Formula & Space group & System & Method & Remark & l = 1 component of the spin population in the atom's PAW sphere [electrons] \\
\hline
hexagonal lanthanum oxide & P-3m1 & defect pair of substitutional Si on the La site and a La vacancy, charge -1, spin 1/2, about C1 symmetry, nucleus: O with 1 O at 2.40 Å and 4 La at 2.48 to 3.04 Å, with the most spin & HSE06 hybrid DFT & this charge is never the stable one & 0.610 \\
cubic Y2O3 & Ia-3 & Ge on Y's site next to interstitial H, charge -1, spin 1/2, on the Y site with 6 O at a mean 2.28 Å, about C1 symmetry, nucleus: O with 1 Ge at 1.92 Å and 3 Y at 2.23 to 2.39 Å, 1.92 Å from the atom with the most spin & HSE06 hybrid DFT & this charge is never the stable one & 0.032 \\
sinoite (disilicon dinitride oxide) & - & substitutional Sc on the Si site, charge 0, spin 1/2, about C1 symmetry, nucleus: O with 2 Si at 1.62 to 1.64 Å, 2.7 Å from the atom with the most spin & HSE06 hybrid DFT & - & 0.025 \\
α-gallium nitride & - & defect pair of substitutional Cd on the Ga site and substitutional Mg on the Ga site, charge -1, spin 1/2, about Cs symmetry, nucleus: N with 3 Ga at 1.91 to 1.92 Å and 1 Mg at 2.05 Å, 3.11 Å from the atom with the most spin & HSE06 hybrid DFT & - & 0.037 \\
beta-Ga2O3 & C2/m & Li on Ga's site next to Ti on Ga's site, charge +2, spin 3/2, on the Ga site with 4 O at a mean 1.84 Å and the Ga site with 6 O at a mean 2.00 Å, about Cs symmetry, nucleus: O with 1 Li at 1.89 Å and 2 Ga at 1.89 to 2.01 Å, 2.99 Å from the atom with the most spin, mean of 2 alike & HSE06 hybrid DFT & the ground state is unsure & 0.663 \\
monoclinic hafnium oxide & - & defect pair of substitutional Al on the Hf site and substitutional Ti on the Hf site, charge 0, spin 1/2, about C1 symmetry, nucleus: O with 1 Al at 2.10 Å, 1 Ti at 2.24 Å and 1 Hf at 2.26 Å, with the most spin & HSE06 hybrid DFT & a lower, rearranged state exists & 0.705 \\
HfZrO4 & Pc & N on O's site next to Y on Zr's site, polar orthorhombic phase, Hf and Zr in alternate (001) planes, charge +3, spin 1/2, on the O site with 1 Hf and 2 Zr at a mean 2.11 Å, about C1 symmetry, nucleus: O with 1 N at 1.33 Å, 2 Hf at 2.24 to 2.25 Å and 1 Zr at 2.69 Å, 1.33 Å from the atom with the most spin & HSE06 hybrid DFT & - & 0.171 \\
α-Al2O3 & R-3c & N on O's site next to Si on Al's site, charge -1, spin 1/2, about C1 symmetry, nucleus: O with 3 Al at 1.79 to 1.91 Å, 2.37 Å from the atom with the most spin & HSE06 hybrid DFT & this charge is never the stable one & 0.043 \\
alpha-quartz germanium dioxide & P3$_1$21 & substitutional Mg on the Ge site, charge -1, spin 1/2, about C2 symmetry, nucleus: O with 1 Ge at 1.74 Å and 1 Mg at 1.96 Å, with the most spin, mean of 2 alike & HSE06 hybrid DFT & - & 0.402 \\
cubic indium oxide & - & defect pair of substitutional Al on the In site and substitutional Ga on the In site, charge +1, spin 1/2, on the In site with 6 O at a mean 2.18 Å and the In site with 6 O at a mean 2.19 Å, about C1 symmetry, nucleus: O with 4 In at 2.12 to 2.27 Å, 2.71 Å from the atom with the most spin & HSE06 hybrid DFT & - & 0.054 \\
h-boron nitride & - & defect pair of substitutional Mg on the B site and a N vacancy, at the measured lattice, charge -1, spin 1/2, about Cs symmetry, nucleus: N with 3 B at 1.43 to 1.46 Å, 1.46 Å from the atom with the most spin, mean of 2 alike & HSE06 hybrid DFT & - & -0.002 \\
hafnium silicate (HfSiO$_4$) & I4$_1$/amd & defect pair of substitutional La on the Hf site and an O vacancy, charge -2, spin 1/2, about Cs symmetry, nucleus: O with 1 Si at 1.62 Å, 1 Hf at 2.08 Å and 1 La at 2.48 Å, 5.16 Å from the atom with the most spin, mean of 2 alike & HSE06 hybrid DFT & - & 0.009 \\
m-zirconia & - & substitutional S on the O site, charge +3, spin 1/2, on the O site with 3 Zr at a mean 2.09 Å, about C1 symmetry, nucleus: O with 3 Zr at 2.06 to 2.17 Å, 2.54 Å from the atom with the most spin & HSE06 hybrid DFT & this charge is never the stable one & 0.075 \\
wurtzite aluminum nitride & - & defect pair of substitutional O on the N site and substitutional Y on the Al site, charge 0, spin 1/2, about C1 symmetry, nucleus: N with 4 Al at 1.87 to 1.90 Å, 1.9 Å from the atom with the most spin & HSE06 hybrid DFT & this charge is never the stable one & 0.027 \\
zirconium silicate (ZrSiO$_4$) & I4$_1$/amd & substitutional Y on the Zr site, charge 0, spin 1/2, about C1 symmetry, nucleus: O with 1 Si at 1.60 Å, 1 Zr at 2.16 Å and 1 Y at 2.37 Å, 2.46 Å from the atom with the most spin & HSE06 hybrid DFT & the defect's images may have set the spin's place & 0.065 \\
rutile tin dioxide & P4$_2$/mnm & substitutional Mn on the Sn site, charge -1, spin 2, about C2h symmetry, nucleus: O with 2 Sn at 2.04 Å and 1 Mn at 2.05 Å, 2.05 Å from the atom with the most spin, mean of 2 alike & HSE06 hybrid DFT & - & 0.002 \\